| compound | space group | case | theory | calculated smallest direct gap [eV] |
|---|---|---|---|---|
| CaZrP2O8 | C2/m, no. 12 | fixed SrZrP2O8 cell | RS-DDH | 7.216 |
| Na3ClBr2 | P-3m1, no. 164 | - | MS2 | 4.932 |